When an O atom (bonded to 1 In, 1 Ga and 1 Zn; to 2 Ga and 1 Zn without the defect; 2.72 Å from the defect) at an O vacancy holding one H (charge +1; as H on metal; the missing O was bonded to 1 In, 1 Ga and 1 Zn; nearest metals In at 1.7 Å, Ga at 2.1 Å, Zn at 2.2 Å, Zn at 2.8 Å and Ga at 3.0 Å) in amorphous InGaZnO₄ generated with a cooling rate of 3 K/ps is calculated with LAK on r2SCAN geometries (remark: such values missed their lab check; a learned potential made the glass), the ¹⁷O NMR quadrupolar coupling parameter C_Q is 5.11 MHz.
When an O atom (bonded to 3 In and 1 Ga; 2.87 Å from the defect) at interstitial H (charge -1; as a hydroxyl; nearest metals Ga at 2.3 Å, In at 2.7 Å, Ga at 2.9 Å, In at 2.9 Å and Ga at 2.9 Å) in amorphous In-Ga-Zn oxide (In:Ga:Zn = 2:2:1) is calculated with HSE06 on r2SCAN geometries (remark: such values missed their lab check; a learned potential made the glass; metals trap two of the electrons, and in HSE06 such forms are almost never as stable as charge +1), the ¹⁷O NMR quadrupolar coupling parameter C_Q is 2.52 MHz.
When an O atom (bonded to 4 In; 3.07 Å from the defect) at interstitial H (charge -1; as a hydroxyl; nearest metals In at 2.3 Å, In at 2.7 Å, Zn at 2.8 Å, In at 2.8 Å and Zn at 3.0 Å) in In-Zn-O in the amorphous phase (In:Zn at. ratio 1:1) is calculated with LAK on r2SCAN geometries (remark: such values missed their lab check; a learned potential made the glass; it may ionize in a larger cell; metals trap two of the electrons, and in HSE06 such forms are almost never as stable as charge +1; includes a lasting rearrangement of the glass), the ¹⁷O NMR quadrupolar coupling parameter C_Q is -1.95 MHz.
When an O atom (bonded to 2 In and 1 Ga; 1.72 Å from the defect) at interstitial H (charge +1; as a hydroxyl; nearest metals Zn at 2.3 Å, Ga at 2.4 Å, Zn at 2.7 Å, In at 2.8 Å and Ga at 2.9 Å) in amorphous In-Ga-Zn oxide (In:Ga:Zn = 3:1:2) is calculated with r2SCAN (remark: such values missed their lab check; a learned potential made the glass), the ¹⁷O NMR quadrupolar coupling parameter C_Q is 4.02 MHz and the asymmetry η_Q of the quadrupole coupling tensor is 0.47.